tetragonal Ca2KCsAs2 [No. 99] / DFT (PBEsol) (remark: without LO-TO splitting) / highest Γ-point phonon frequency 221 cm⁻¹
CaCuTeF [P4/nmm] / PBEsol+SOC (remark: without LO-TO splitting) / highest Γ-point phonon frequency 285 cm⁻¹
trigonal AgIr2Ru3 [No. 156] / MACE-MPA-0 (machine-learned potential) (remark: without LO-TO splitting) / highest Γ-point phonon frequency 192 cm⁻¹
tetragonal ordered Ga0.8Al0.2As [No. 119] / DFT (PBEsol) (remark: without LO-TO splitting) / highest Γ-point phonon frequency 377 cm⁻¹